1. Tl2CuI2Cl2 (I4/mmm): r2SCAN+rVV10 site-resolved magnetic moment (Cu) 0.47 Bohr magnetons, site-resolved magnetic moment (I) 0.09 Bohr magnetons, site-resolved magnetic moment (Cl) 0.09 Bohr magnetons
2. Sr5Ca (Pmmn): r²SCAN site-resolved magnetic moment (Ca) 0.06 Bohr magnetons
3. Ba3Fe2NbO9 (barium iron niobium oxide) (P-3m1): r2SCAN+U site-resolved magnetic moment (Fe) 3.82 Bohr magnetons, site-resolved magnetic moment (Nb) 0.03 Bohr magnetons
4. intermetallic Sc3CoPt2 (Cmmm): r²SCAN site-resolved magnetic moment (Co) 1.57 Bohr magnetons
5. K2CuCrS4 (potassium copper chromium sulfide) (Fddd): r2SCAN+rVV10 site-resolved magnetic moment (Cu) -0.09 Bohr magnetons, site-resolved magnetic moment (Cr) 1.19 Bohr magnetons, site-resolved magnetic moment (S) -0.05 Bohr magnetons
6. Ba2La2Sb2O (I4/mmm): r2SCAN+rVV10 site-resolved magnetic moment (La) 0.03 Bohr magnetons
7. Mn4SnSb3 (manganese tin antimonide) (P-6m2): r²SCAN site-resolved magnetic moment (Sn) -0.22 Bohr magnetons
8. Cd2RhF8 (cadmium rhodium fluoride) (C2/m): r²SCAN site-resolved magnetic moment (Rh) 0.56 Bohr magnetons
9. EuMo(PO4)2 (P-1): r2SCAN+U site-resolved magnetic moment (Eu) 6.31 Bohr magnetons, site-resolved magnetic moment (Mo) 1.51 Bohr magnetons
10. LaEuH5 (lanthanum europium hydride) (I4_1md): r²SCAN site-resolved magnetic moment (Eu) 6.57 Bohr magnetons
11. Ag3GeBr2F6 (C2/m): r²SCAN site-resolved magnetic moment (Br) 0.10 Bohr magnetons
12. Y2Co2Ag (P4/mbm): r²SCAN site-resolved magnetic moment (Y) -0.17 Bohr magnetons, site-resolved magnetic moment (Co) 1.45 Bohr magnetons
13. Y6Pd2S (yttrium palladium sulfide) (P2_1/c): r²SCAN site-resolved magnetic moment (Pd) 0.03 Bohr magnetons
14. intermetallic Ta6VAl (Pm-3): r²SCAN site-resolved magnetic moment (V) 1.14 Bohr magnetons
15. KY2Ti2O5S2 (P4/mmm): r²SCAN site-resolved magnetic moment (Ti) 0.35 Bohr magnetons
16. intermetallic Fe2RhCu (Cmmm): r²SCAN site-resolved magnetic moment (Fe) 3.15 Bohr magnetons, site-resolved magnetic moment (Rh) 0.79 Bohr magnetons, site-resolved magnetic moment (Cu) 0.08 Bohr magnetons
17. NiAsO2 (R-3m): r2SCAN+U site-resolved magnetic moment (Ni) 1.62 Bohr magnetons, site-resolved magnetic moment (O) 0.03 Bohr magnetons
18. intermetallic Ti3VPd12 (P4/mmm): r²SCAN site-resolved magnetic moment (V) 1.87 Bohr magnetons
19. KSrRu2O8 (potassium strontium ruthenium oxide) (C2/m): r²SCAN site-resolved magnetic moment (Ru) 0.60 Bohr magnetons
20. Tl3Mn2CrTe6 (thallium manganese chromium telluride) (C2/m): r2SCAN+rVV10 site-resolved magnetic moment (Mn) 4.20 Bohr magnetons, site-resolved magnetic moment (Cr) 3.30 Bohr magnetons
21. Am3SbO3 (C2/m): r²SCAN site-resolved magnetic moment (Sb) -0.24 Bohr magnetons
22. Rb3CeBr6 (rubidium cerium bromide) (P2_1/c): r2SCAN+U site-resolved magnetic moment (Ce) 1.01 Bohr magnetons
23. InCr5Se8 (indium chromium selenide) (F-43m): r²SCAN site-resolved magnetic moment (In) 0.03 Bohr magnetons
24. intermetallic Co2PdPt2 (C2/m): r²SCAN site-resolved magnetic moment (Co) 2.22 Bohr magnetons, site-resolved magnetic moment (Pd) 0.27 Bohr magnetons, site-resolved magnetic moment (Pt) 0.40 Bohr magnetons